Computed values

La2Ir4Ga3Al (space group P-4m2) by r²SCAN → mean Bader charge (La) 1.66 e, mean Bader charge (Ir) -1.60 e, mean Bader charge (Ga) 0.41 e, mean Bader charge (Al) 1.83 e
orthorhombic Mn2 Ni1 O4 (space group No. 43) by r2SCAN+U shifted to the HSE06 gap → onset of direct absorption at 1 per μm 2.95 eV, calculated onset above band gap 0.08 eV, onset of direct absorption at 10 per μm 4.13 eV, direct absorption at 589 nm 0.00 per μm, efficiency of an ideal solar cell 0.5 μm thick by direct absorption 4.9 %
LiCuVO4 (space group Imma) by r2SCAN+U → field gradient Vzz (Li) 0.145 ×10²¹ V/m², field gradient's asymmetry (Li) 0.20, quadrupole coupling size (Li) 0.140 MHz, highest NQR line (Li) 0.070 MHz, field gradient Vzz (Cu) -17.9 ×10²¹ V/m², field gradient's asymmetry (Cu) 0.01
CaAc2NpO6 (space group P21/c) by r2SCAN+U → energy above hull 31 meV/atom, density 8.36 g/cm³